DFT results

r²SCAN predicts that Ti substituting for Al in WAlO4 (space group C2/m) (1 in 8) (remark: doubtful: a missing or small moment may come from starting with too little spin, or none) has an average distance from the impurity site to the 6 nearest atoms of 1.967 angstrom.
HSE gives the (110) surface plane of Fe<sub>3</sub>Ni<sub>2</sub>Pt (space group P4/mmm) (thickness t = 5.5 Å) an electronic DOS in a window of about ±0.2 eV centered on the Fermi energy of 0.384 states/eV per atom and a maximum spin magnetic moment on a single atom of 3.471 Bohr magnetons.
GGA-PBEsol gives nickel on the palladium site (next to 2 Cr, 8 Pd and 2 Zn) in CrPd<sub>6</sub>Zn (space group Pmmm) (sublattice concentration 1/24) an electronic DOS in a window of about ±0.4 eV centered on the Fermi energy of 1.014 states/eV per atom, an electron spin polarization in an energy window around E<sub>F</sub> of -0.96 % and a maximum spin magnetic moment on a single atom of 2.736 Bohr magnetons.
HSE predicts that the (110) surface of Ti5MnRh4 (space group P4/mmm) (8.4 Å film) has an E<sub>vac</sub> − E<sub>F</sub> of 4.46 eV.
GGA-PBEsol predicts that PdTa<sub>3</sub> (space group Pm-3n) has an E<sub>f</sub> of -0.17 eV per atom.
rVV10 predicts that InS<sub>3</sub>Sc (space group Cmc2<sub>1</sub>) has a directionally averaged hole effective mass (harmonic mean) of 0.541 m_0.
r²SCAN gives a neutral arsenic antisite on the aluminum site (site 2 of 2) in Al<sub>3</sub>As<sub>8</sub>Ga<sub>2</sub>In<sub>3</sub> (space group P222) (32 atoms per supercell) an average nearest-neighbor outward relaxation at the defect site of 0.140 angstrom and a max. displacement of host atoms of 0.143 angstrom.
AM05 predicts that Pt<sub>7</sub>Rh<sub>2</sub> (space group P-31m) has an electronic DOS in a window of about ±0.4 eV centered on the Fermi energy of 1.600 states/eV per atom.
r²SCAN+D3(BJ) predicts that the (10-11) surface plane of O<sub>3</sub>SrTi (space group R-3) (thickness t = 8.9 Å) has a conduction band minimum below the vacuum level of 0.73 eV. In experiments on O3SrTi (Pm-3m), the electron affinity is 3.9 eV.
optB88-vdW gives a sheet of AuBi2F12 (space group P-1) (2 layers) (remark: doubtful: the cells may differ in a second way, such as a distortion that only some of them made, so their differences needn't come from the stated change) an electronic DOS in a window of about ±0.2 eV centered on the Fermi energy of 0.246 states/eV per atom.
GGA-PBEsol predicts that the (010) surface of PtNi3 (space group C2/m) (6.5 Å film) has a γ<sub>surf</sub> of 2.49 J m-2.
LDA predicts that Co6NiCu5 (space group Pm) has an electronic DOS in a window of about ±0.4 eV centered on the Fermi energy of 1.109 states/eV per atom, an electron spin polarization in an energy window around E<sub>F</sub> of -64.17 % and a maximum spin magnetic moment on a single atom of 1.611 Bohr magnetons.